First-principles data

DFT-LDA predicts that the (11-20) surface of Ba2N (R-3m) (5.9 Å film) has a density of states within about 0.2 eV of the Fermi energy of 0.630 states/eV per atom.
r2SCAN meta-GGA predicts that Sc2Fe2CSn2 (No. 12) has a density of states within about 0.2 eV of the Fermi energy of 0.390 states/eV per atom, an electron spin polarization in an energy window around E_F of -13.84 % and a max. atomic spin moment m_s of 2.644 Bohr magnetons.
HSE06 hybrid DFT predicts that the (10-10) Mg6PtGa2 surface (No. 189) (6.7 Å thin film) (remark: doubtful) has a density of states within about 0.2 eV of the Fermi energy of 0.502 states/eV per atom.
BEEF-vdW gives CrIrAl2 (No. 225) a density of states within about 0.2 eV of the Fermi energy of 0.610 states/eV per atom, a mean magnitude of the group velocity on the Fermi surface of 2.414 10⁵ m/s, an electron spin polarization in an energy window around E_F of -74.59 % and a max. atomic spin moment m_s of 2.632 Bohr magnetons.
HSE06 hybrid DFT gives the (100) Fe3Al surface (No. 139) (8.0 Å thin film) (remark: doubtful: the run may have ended in a false, metastable or unconverged electronic or spin state) a density of states within about 0.2 eV of the Fermi energy of 0.266 states/eV per atom and an electron spin polarization in an energy window around E_F of -0.81 %.
r²SCAN+SOC gives the (010) YC surface (No. 12) (8.7 Å thin film) a density of states within about 0.2 eV of the Fermi energy of 0.733 states/eV per atom.
DFT (PBEsol) predicts that the (100) Nb2WMo4 surface (No. 42) (7.9 Å thin film) has a density of states within about 0.2 eV of the Fermi energy of 0.918 states/eV per atom.
DFT (PBEsol) predicts that the (010) LaCrOSe2 surface (No. 12) (5.8 Å thin film) has a density of states within about 0.2 eV of the Fermi energy of 0.244 states/eV per atom, an electron spin polarization in an energy window around E_F of 78.85 % and a max. atomic spin moment m_s of 3.355 Bohr magnetons.
optB88-vdW predicts that the (101) SrCa2Zn3 surface (No. 123) (10.5 Å thin film) has a density of states within about 0.2 eV of the Fermi energy of 0.581 states/eV per atom.
OFR2 predicts that Fe2Co2Ni (No. 160) has a density of states within about 0.2 eV of the Fermi energy of 0.976 states/eV per atom, an electron spin polarization in an energy window around E_F of -68.58 % and a max. atomic spin moment m_s of 2.619 Bohr magnetons.
PBEsol+SOC predicts that a (001)-cut slab of CmAs (with a thickness of about 12 Å) has a density of states within about 0.2 eV of the Fermi energy of 0.185 states/eV per atom, a max. atomic spin moment m_s of 6.480 Bohr magnetons and a maximum absolute m_orb over all atomic sites of 0.089 Bohr magnetons.
r2SCAN meta-GGA predicts that WMn2Al (No. 225) has a density of states within about 0.2 eV of the Fermi energy of 1.192 states/eV per atom, a mean magnitude of the group velocity on the Fermi surface of 2.185 10⁵ m/s, an electron spin polarization in an energy window around E_F of -9.52 % and a max. atomic spin moment m_s of 2.407 Bohr magnetons.
DFT (PBEsol) predicts that a (110)-cut slab of Rb3Bi (approximately 10 Å thick, with K on the outermost Rb sites) has a density of states within about 0.2 eV of the Fermi energy of 0.650 states/eV per atom.
HSE06 hybrid DFT predicts that the (10-10) surface of Ti2C (P-3m1) (10.5 Å film) has a density of states within about 0.2 eV of the Fermi energy of 0.726 states/eV per atom.
LDA (VWN) predicts that the (101) ScHfAg4 surface (No. 123) (13.0 Å thin film) has a density of states within about 0.2 eV of the Fermi energy of 0.827 states/eV per atom.
EV93 predicts that the (010) V3Mo surface (No. 63) (16.8 Å thin film) has a density of states within about 0.2 eV of the Fermi energy of 1.369 states/eV per atom.
r²SCAN+rVV10+SOC gives the (10-11) Ta10Ge7 surface (No. 162) (8.4 Å thin film) a density of states within about 0.2 eV of the Fermi energy of 0.438 states/eV per atom.
OFR2 predicts that the (110) surface of Zr2NbRh (P4/mmm) (11.6 Å film) has a density of states within about 0.2 eV of the Fermi energy of 1.184 states/eV per atom.
r²SCAN+D3(BJ)-ATM+SOC gives the (100) BaZn3Ga surface (No. 107) (6.7 Å thin film) (remark: doubtful) a density of states within about 0.2 eV of the Fermi energy of 0.593 states/eV per atom.
HSE06 hybrid DFT predicts that the (010) Sc3Mn2PdGe3 surface (No. 38) (16.9 Å thin film) (remark: not the ground state) has a density of states within about 0.2 eV of the Fermi energy of 0.319 states/eV per atom, an electron spin polarization in an energy window around E_F of 16.78 % and a max. atomic spin moment m_s of 4.130 Bohr magnetons.
HSE06 hybrid DFT predicts that the (10-10) Ti3Mo3Ge2Si surface (No. 189) (6.0 Å thin film) has a density of states within about 0.2 eV of the Fermi energy of 0.591 states/eV per atom.
HSE06 hybrid DFT gives the (100) Hf3CoGa3 surface (No. 12) (9.3 Å thin film) a density of states within about 0.2 eV of the Fermi energy of 0.477 states/eV per atom.
vdW-DF-cx predicts that CaIrGaAl (C2/m) has a density of states within about 0.2 eV of the Fermi energy of 0.475 states/eV per atom.
HSE06 hybrid DFT gives the (311) surface of Au (Im-3m) (12.2 Å film) a density of states within about 0.2 eV of the Fermi energy of 0.234 states/eV per atom.
HSE06 hybrid DFT gives the (11-20) surface of ScZn2 (P6/mmm) (4.3 Å film) a density of states within about 0.2 eV of the Fermi energy of 0.699 states/eV per atom.
HSE06 hybrid DFT gives the (010) surface of Ni3AgSn2Bi (Cm) (4.2 Å film) a density of states within about 0.2 eV of the Fermi energy of 0.533 states/eV per atom.
HSE06 hybrid DFT predicts that the (110) ScAgCuIn surface (No. 216) (13.8 Å thin film) has a density of states within about 0.2 eV of the Fermi energy of 0.386 states/eV per atom.
r²SCAN+D3(BJ) gives the (001) NbVB surface (No. 139) (6.5 Å thin film) a density of states within about 0.2 eV of the Fermi energy of 0.666 states/eV per atom.
r2SCAN meta-GGA predicts that the (110) surface of La5AgZn4 (P4/mmm) (7.9 Å film) (remark: doubtful: the cells may differ in a second way, such as a distortion that only some of them made, so their differences needn't come from the stated change) has a density of states within about 0.2 eV of the Fermi energy of 0.871 states/eV per atom.
BEEF-vdW gives the (100) YbAu3 surface (No. 59) (4.9 Å thin film) (remark: doubtful) a density of states within about 0.2 eV of the Fermi energy of 0.345 states/eV per atom.
r2SCAN meta-GGA gives the (101) Zr4CoPd surface (No. 124) (8.3 Å thin film) a density of states within about 0.2 eV of the Fermi energy of 1.038 states/eV per atom.
DFT (PBEsol) predicts that the (100) PtTe5 surface (No. 65) (4.1 Å thin film) (remark: doubtful) has a density of states within about 0.2 eV of the Fermi energy of 0.660 states/eV per atom.